Sn$_4$Ge$_5$Si$_5$ [R3m], +1% (0001) biaxial strain by r2SCAN => unit-cell edge length a 4.184 Å, c lattice constant 70.73 Å, density 4.546 g/cm^3, average nearest-neighbor distance 2.504 Å, minimum distance from Ge to its nearest neighbors 2.402 Å, maximum distance from Ge to its first-shell neighbors 2.650 Å